DFT results

r2SCAN+rVV10//rev-vdW-DF2 predicts that the dissociation step MoO(HCl)(NH₂)(ad) → MoO(NH₂)(ad) + HCl(ad) on β-Mo₂N(001) with mixed Mo/N termination (remark: the same calculation in rev-vdW-DF2 missed its lab check; only an estimate, as no saddle converged; the top lies below the separated reactants or products) has an activation barrier from the adsorbed reactant of -0.20 eV.